Compound & Case & Theory & Remark & Result \\
\hline
Co substituting for Al at the coincidence interface of Al-terminated θ-CuAl2(001) with Ta-terminated WC-type TaN(0001) & substituting on the most compressed Al site, one solute atom per 1.08 nm², matched at 3:15 surface cells, rotated by 15°, TaN strained by 0.1% and -3.7% & DFT-r2SCAN & not checked against measurements; an idealized interface, with no sites tried inside the TaN; it has split into two defects; the solute relaxes over 1 Å off that site & segregation energy from a substitutional site in bulk CuAl2 (negative if bound) -0.85 eV \\
Ta substituting for Al at the (211) twin boundary in θ-CuAl2 & one solute atom per 0.74 nm² & DFT-PBEsol & not checked against measurements & segregation energy from a substitutional site in bulk CuAl2 (negative if bound) (most stable site) -0.63 eV \\